First-principles data

r²SCAN predicts that Mg incorporated on the Si sublattice (Mg(Si)) in 4H-SiC (4H polytype, charge -1, nearly C3v symmetry, atom: the defect's Mg, with 4 C as neighbours) has a single-atom spring constant k_max along the stiffest direction with all other atoms clamped of 13.8 eV/Å², an on-site IFC (intermediate axis, other atoms fixed) of 12.8 eV/Å² and an on-site IFC (softest axis, other atoms fixed) of 9.59 eV/Å².

r²SCAN predicts that Mg on Zr's site next to N on O's site in monoclinic ZrO2 (space group P21/c) (charge +3, at a 3-fold site of O, C1 symmetry, atom: the defect's N, with 2 O and 2 Zr as neighbours) has a single-atom spring constant k_max along the stiffest direction with all other atoms clamped of 53.2 eV/Å², an on-site IFC (intermediate axis, other atoms fixed) of 48.4 eV/Å² and an on-site IFC (softest axis, other atoms fixed) of 5.81 eV/Å².